DFT results

1. L21 Co₂TiGa: DFT-r2SCAN shortest Co–Ga distance 2.52 Å, shortest Co–Ti distance 2.52 Å
2. Sr3Fe2AmO8 [P1]: r2SCAN+U shortest Fe–O distance 1.91 Å, shortest Am–O distance 2.11 Å, shortest Sr–O distance 2.42 Å
3. Sc₃Pt₂Zn₃ [P6̄2m]: DFT-r2SCAN d_NN(Zn–Zn) 2.71 Å, shortest Sc–Pt distance 2.72 Å
4. Ti₂NiAl [I4/mmm]: DFT-r2SCAN shortest Ni–Al distance 2.51 Å, shortest Ti–Ni distance 2.56 Å, d_NN(Ti–Ti) 2.80 Å